Calculated properties

Calculations on AcN (space group Fm-3m) with r2SCAN+rVV10 yield a volume of 21 Å³/atom.